First-principles data

Calculations on Ba3V2O8 [R-3m] (at 300 K) with DFT-r2SCAN yield a lattice heat conductivity of 1.0 W m⁻¹ K⁻¹, a phonon thermal conductivity of the isotopically pure crystal of 1.0 W m⁻¹ K⁻¹, a lattice contribution to the thermal conductivity with 100 nm grains of 0.95 W m⁻¹ K⁻¹, a lattice thermal diffusivity of 0.50 mm²/s, a constant-volume heat capacity of 2.04 MJ/(m³ K) and a heat-capacity-weighted anharmonic linewidth (% of frequency) of 7.9.
Calculations on MgSn(AsO₄)₂ [#12] (T = 600 K) with DFT-r2SCAN yield a lattice thermal conductivity κL in the a direction of 4.1 W m⁻¹ K⁻¹, a κph ∥ b of 5.6 W m⁻¹ K⁻¹ and a lattice thermal conductivity along [001] of 3.3 W m⁻¹ K⁻¹.
With DFT-r2SCAN, we obtain for YAgHfS₄ [#74] (T = 300 K) a lattice thermal conductivity κL in the a direction of 2.2 W m⁻¹ K⁻¹, a κph ∥ b of 1.8 W m⁻¹ K⁻¹ and a lattice thermal conductivity along [001] of 1.8 W m⁻¹ K⁻¹.
Calculations on Cu₃TaTe₃Se [#160] (T = 300 K) with r2SCAN+rVV10 yield a lattice thermal conductivity κL in the a direction of 4.9 W m⁻¹ K⁻¹, a κph ∥ b of 4.9 W m⁻¹ K⁻¹ and a lattice thermal conductivity along [001] of 4.9 W m⁻¹ K⁻¹.
With r2SCAN+rVV10, we obtain for Y2C electride [R-3m] (at 600 K) a lattice thermal conductivity κL in the a direction of 9.6 W m⁻¹ K⁻¹, a κph ∥ b of 9.6 W m⁻¹ K⁻¹ and a lattice thermal conductivity along [001] of 4.6 W m⁻¹ K⁻¹.
With DFT-r2SCAN, we obtain for HfCoAs [F-43m] (at 300 K) a lattice heat conductivity of 20 W m⁻¹ K⁻¹, a phonon thermal conductivity of the isotopically pure crystal of 20 W m⁻¹ K⁻¹, a lattice contribution to the thermal conductivity with 100 nm grains of 11 W m⁻¹ K⁻¹, a lattice thermal diffusivity of 8.3 mm²/s, a constant-volume heat capacity of 2.40 MJ/(m³ K) and a heat-capacity-weighted anharmonic linewidth (% of frequency) of 0.47.
Calculations on MnCrSnO₆ [#102] (T = 300 K) with r2SCAN+U yield a lattice heat conductivity of 17 W m⁻¹ K⁻¹, a phonon thermal conductivity of the isotopically pure crystal of 18 W m⁻¹ K⁻¹, a lattice contribution to the thermal conductivity with 100 nm grains of 10 W m⁻¹ K⁻¹, a lattice thermal diffusivity of 5.9 mm²/s, a constant-volume heat capacity of 2.91 MJ/(m³ K) and a heat-capacity-weighted anharmonic linewidth (% of frequency) of 1.1.
With r2SCAN+U, we obtain for Cr₂SiO₄ [#70] (T = 600 K) a lattice heat conductivity of 6.4 W m⁻¹ K⁻¹, a phonon thermal conductivity of the isotopically pure crystal of 6.4 W m⁻¹ K⁻¹, a lattice contribution to the thermal conductivity with 100 nm grains of 5.0 W m⁻¹ K⁻¹, a lattice thermal diffusivity of 1.9 mm²/s, a constant-volume heat capacity of 3.37 MJ/(m³ K) and a heat-capacity-weighted anharmonic linewidth (% of frequency) of 3.2.
With r2SCAN+rVV10, we obtain for Sr₃AsP [#14] (T = 300 K) a lattice heat conductivity of 1.5 W m⁻¹ K⁻¹, a phonon thermal conductivity of the isotopically pure crystal of 1.5 W m⁻¹ K⁻¹, a lattice contribution to the thermal conductivity with 100 nm grains of 1.2 W m⁻¹ K⁻¹, a lattice thermal diffusivity of 1.2 mm²/s, a constant-volume heat capacity of 1.27 MJ/(m³ K) and a heat-capacity-weighted anharmonic linewidth (% of frequency) of 2.2.
With DFT-r2SCAN, we obtain for Zr3Ge [P42/n] (at 300 K) (remark: metallic, and in good metals electrons carry most of the heat; the lattice part leaves out scattering by electrons, so may be too high) a lattice heat conductivity of 4.4 W m⁻¹ K⁻¹, a phonon thermal conductivity of the isotopically pure crystal of 4.5 W m⁻¹ K⁻¹, a lattice contribution to the thermal conductivity with 100 nm grains of 2.9 W m⁻¹ K⁻¹, a lattice thermal diffusivity of 2.3 mm²/s, a constant-volume heat capacity of 1.87 MJ/(m³ K) and a heat-capacity-weighted anharmonic linewidth (% of frequency) of 0.59.
With DFT-r2SCAN, we obtain for Hf₂Te [#12] (T = 600 K) (remark: metallic, and in good metals electrons carry most of the heat; by r2SCAN, their part is 6.3 W/(m K) at 300 K; the lattice part leaves out scattering by electrons, so may be too high) a lattice heat conductivity of 1.7 W m⁻¹ K⁻¹, a phonon thermal conductivity of the isotopically pure crystal of 1.7 W m⁻¹ K⁻¹, a lattice contribution to the thermal conductivity with 100 nm grains of 1.3 W m⁻¹ K⁻¹, a lattice thermal diffusivity of 0.97 mm²/s, a constant-volume heat capacity of 1.71 MJ/(m³ K) and a heat-capacity-weighted anharmonic linewidth (% of frequency) of 1.6.
Calculations on Ba₂Ag(BO₃)₂ [#12] (T = 300 K) with DFT-r2SCAN yield a lattice thermal conductivity κL in the a direction of 1.8 W m⁻¹ K⁻¹, a κph ∥ b of 3.9 W m⁻¹ K⁻¹ and a lattice thermal conductivity along [001] of 3.0 W m⁻¹ K⁻¹.
Calculations on CoSnO₃ [#161] (T = 300 K) with r2SCAN+U yield a lattice thermal conductivity κL in the a direction of 14 W m⁻¹ K⁻¹, a κph ∥ b of 14 W m⁻¹ K⁻¹ and a lattice thermal conductivity along [001] of 15 W m⁻¹ K⁻¹.
With DFT-r2SCAN, we obtain for MgMoN2 [P63/mmc] (at 600 K) a lattice thermal conductivity κL in the a direction of 31 W m⁻¹ K⁻¹, a κph ∥ b of 31 W m⁻¹ K⁻¹ and a lattice thermal conductivity along [001] of 13 W m⁻¹ K⁻¹.
With DFT-r2SCAN, we obtain for Ti(PO₄)F [#15] (T = 300 K) a lattice heat conductivity of 7.3 W m⁻¹ K⁻¹, a phonon thermal conductivity of the isotopically pure crystal of 7.3 W m⁻¹ K⁻¹, a lattice contribution to the thermal conductivity with 100 nm grains of 5.5 W m⁻¹ K⁻¹, a lattice thermal diffusivity of 3.1 mm²/s, a constant-volume heat capacity of 2.32 MJ/(m³ K) and a heat-capacity-weighted anharmonic linewidth (% of frequency) of 1.9.
Experimentally, ZrS2 (P-3m1) has a thermal conductivity of 2.22 W/(m K). Calculations on ZrS₂ [#166] (T = 300 K) with r2SCAN+rVV10 yield a lattice heat conductivity of 10 W m⁻¹ K⁻¹, a phonon thermal conductivity of the isotopically pure crystal of 10 W m⁻¹ K⁻¹, a lattice contribution to the thermal conductivity with 100 nm grains of 5.8 W m⁻¹ K⁻¹, a lattice thermal diffusivity of 6.2 mm²/s, a constant-volume heat capacity of 1.62 MJ/(m³ K) and a heat-capacity-weighted anharmonic linewidth (% of frequency) of 4.4.
With DFT-r2SCAN, we obtain for Cu2CdO4 [I41/a] (at 300 K) a lattice thermal conductivity κL in the a direction of 8.4 W m⁻¹ K⁻¹, a κph ∥ b of 8.4 W m⁻¹ K⁻¹ and a lattice thermal conductivity along [001] of 10 W m⁻¹ K⁻¹.
With DFT-r2SCAN, we obtain for Ca₆GaN₅ [#193] (T = 600 K) a lattice heat conductivity of 2.0 W m⁻¹ K⁻¹, a phonon thermal conductivity of the isotopically pure crystal of 2.0 W m⁻¹ K⁻¹, a lattice contribution to the thermal conductivity with 100 nm grains of 1.9 W m⁻¹ K⁻¹, a lattice thermal diffusivity of 0.87 mm²/s, a constant-volume heat capacity of 2.28 MJ/(m³ K) and a heat-capacity-weighted anharmonic linewidth (% of frequency) of 7.8.
Calculations on Na₄MgGe₂Se₆ [#5] (T = 300 K) with DFT-r2SCAN yield a lattice heat conductivity of 0.97 W m⁻¹ K⁻¹, a phonon thermal conductivity of the isotopically pure crystal of 0.97 W m⁻¹ K⁻¹, a lattice contribution to the thermal conductivity with 100 nm grains of 0.83 W m⁻¹ K⁻¹, a lattice thermal diffusivity of 0.59 mm²/s, a constant-volume heat capacity of 1.63 MJ/(m³ K) and a heat-capacity-weighted anharmonic linewidth (% of frequency) of 4.7.
Calculations on ScCl₃ [#148] (T = 600 K) with r2SCAN+rVV10 yield a lattice thermal conductivity κL in the a direction of 1.8 W m⁻¹ K⁻¹ and a κph ∥ b of 1.8 W m⁻¹ K⁻¹.
With DFT-r2SCAN, we obtain for AgMg(CO3)2 [P-1] (at 600 K) a lattice thermal conductivity κL in the a direction of 4.2 W m⁻¹ K⁻¹, a κph ∥ b of 3.1 W m⁻¹ K⁻¹ and a lattice thermal conductivity along [001] of 3.0 W m⁻¹ K⁻¹.
Calculations on CuBO₂ [#122] (T = 600 K) with DFT-r2SCAN yield a lattice thermal conductivity κL in the a direction of 2.9 W m⁻¹ K⁻¹, a κph ∥ b of 2.9 W m⁻¹ K⁻¹ and a lattice thermal conductivity along [001] of 3.6 W m⁻¹ K⁻¹.
Calculations on A-type Eu₂O₃ (T = 600 K) with DFT-r2SCAN yield a lattice thermal conductivity κL in the a direction of 3.3 W m⁻¹ K⁻¹, a κph ∥ b of 3.3 W m⁻¹ K⁻¹ and a lattice thermal conductivity along [001] of 3.1 W m⁻¹ K⁻¹.
With r2SCAN+U, we obtain for MnSO₄ [#31] (T = 300 K) a lattice thermal conductivity κL in the a direction of 2.9 W m⁻¹ K⁻¹, a κph ∥ b of 2.6 W m⁻¹ K⁻¹ and a lattice thermal conductivity along [001] of 3.0 W m⁻¹ K⁻¹.